Calculations on Ba6Mn5O16 (space group Cmce) with r²SCAN+U yield a theoretical least direct gap slope with log volume of -0.54 eV, a log moment slope with log volume of 0.33 and a hydrostatic bulk modulus of 99.4 GPa.
With r²SCAN, we obtain for IrHf4As (space group P4/mcc) a mean Bader charge (Hf) of 0.98 e, a mean Bader charge (Ir) of -2.33 e and a mean Bader charge (As) of -1.58 e.